{"compound": "LiGa4I5", "space_group": "I4", "method": "r²SCAN+rVV10", "energy offset between the first and second valence bands [eV]": 0.23}
{"compound": "Ca4AsCl5", "space_group": "C2/m", "method": "r²SCAN+rVV10", "Ca–Cl nearest-neighbor distance [Å]": 2.73, "Ca–As nearest-neighbor distance [Å]": 2.85}